First-principles data

Task: estimate the r²SCAN+D3(BJ) result for monoclinic benzene (C6H6) in P21/c (-3% biaxial strain in the (001) plane).
Answer: me* 1.50 m0

Task: estimate the SevenNet-0+D3(BJ) (machine-learned potential) result for Si3CS8 in C2.
Answer: polycrystalline shear modulus in the Voigt-Reuss-Hill approximation 8.89 GPa, modulus of elasticity (Hill average) 23.31 GPa, VRH Poisson's ratio 0.310, polycrystalline P-wave velocity 3.966 km s⁻¹, shear sound speed (polycrystalline) 2.079 km s⁻¹ and θD^el 240.9 K

Task: estimate the GW (G0W0 from PBE) result for rutile MgF2 in P42/mnm (biaxially strained by -3% in the (001) plane, cell otherwise fixed).
Answer: calculated bandgap energy 12.0 eV
As measured, unstrained MgF2 (P42/mnm) has a band gap of 12.0 eV.

Q: What does PET-MAD-S 1.6 (machine-learned potential) give for In3GaNAs3 in R3m (at p = 2 GPa)?
A: The cell volume per atom is 23 Å³ per atom.

Q: What does r²SCAN give for a sheet of ZrSiTe (+3% uniaxial strain along a shortest lattice vector)?
A: The frequency of the lowest Γ-point optical mode (negative values denote imaginary frequencies) is 63.09 cm⁻¹.

Task: estimate the TASK result for TiNBr in R-3m (biaxially strained by +1.5% in the (0001) plane, cell otherwise fixed).
Answer: calculated bandgap energy 1.1 eV

Task: estimate the r²SCAN+rVV10 result for Sc2Si4O11 in P-1 (-1.6% uniaxial strain along [100]).
Answer: calculated Eg^dir 4.658 eV

Task: estimate the GW (G0W0 from HSE06) result for CSe2 in Pnma.
Answer: calculated bandgap energy 4.1 eV